First-principles data

Q: What does GGA-PBE give for Nb3RuN4 in P3m1 (-0.75% biaxial strain in the (0001) plane)?
A: The calculated band gap is 0.00 eV.

Task: estimate the PET-MAD-S 1.6 (machine-learned potential) result for CaF2-type nickel disilicide (at 12 GPa) (remark: without LO-TO splitting).
Answer: highest zone-center phonon frequency 373 cm-1

Task: estimate the PBE+D3(BJ) result for MgZn3S4 in Pm-3m (at 7.5 GPa) (remark: doubtful).
Answer: density of states within about 0.2 eV of the Fermi level 0.072 states/eV per atom

Q: What does SCAN give for KBiHf2O6 in Pmm2 (+1.5% uniaxial strain along [010])?
A: The volume is 13.9 Å³/atom.

Task: estimate the GGA-PBE result for MgCd2ZnTe4 in Cm (-1% biaxial strain in the (001) plane).
Answer: longest distance from Cd to its first shell of neighbours 2.849 Å and strain normal to the (001) plane 1.058 %

Q: What does PET-MAD-S 1.6 (machine-learned potential) give for W3MoO12 in Pmm2 (+0.8% biaxial strain in the (001) plane)?
A: The energy relative to the unstrained cell is 2.065 meV/atom and the mean in-plane stress, positive in tension is 2.976 GPa.

Q: What does PET-MAD-S 1.6 (machine-learned potential) give for Sn2GeSi in P-4m2 (remark: without LO-TO splitting)?
A: The highest zone-center phonon frequency is 324 cm-1.

Task: estimate the HSE result for a 2D sheet of W2MoS6.
Answer: calculated band gap 2.48 eV

Task: estimate the MACE-MPA-0 (machine-learned potential) result for Ge3Si3N8 in P-6.
Answer: volume 11.6 Å³/atom

Experiment gives Al0.5In0.5N (alloy, wurtzite, P63mc) an optical gap of 2.56 eV (film, sputtered on sapphire, degenerate n-type 10^20-10^21 cm-3, Burstein-Moss shifted).
Task: estimate the revPBE result for InAlN2 in P3m1 (+1% biaxial strain in the (0001) plane).
Answer: calculated band gap 0.95 eV

Task: estimate the GGA-PBEsol result for AgCrTiS4 in P2/m (on the lattice of AgCrHfS4).
Answer: mean distance to the nearest neighbour 2.453 Å and mean distance from the Ti site to its 6 nearest neighbours 2.444 Å

Task: estimate the r2SCAN+rVV10 result for HfMo2N3 in P63/mmc (+2% biaxial strain in the (11-20) plane).
Answer: density of states within about 0.4 eV of the Fermi level 0.340 states/eV per atom

Q: What does GGA-PBEsol give for Ge2GaSb3Te4Se4 in Cm?
A: The formation energy is -0.09 eV/atom.

Q: What does LDA+SOC give for W4SeTe7 in Pm (+3% biaxial strain in the (001) plane)?
A: The density of states within about 0.4 eV of the Fermi level is 0.337 states/eV per atom.

Q: What does HSE03 give for Ge2BiSbSe5 in Cm?
A: The calculated smallest direct gap is 0.272 eV.

Task: estimate the r²SCAN result for HfTaC2 in C2/m (C2/m order).
Answer: density of states within about 0.4 eV of the Fermi level 0.244 states/eV per atom and energy relative to the Cm order 3.846 meV/atom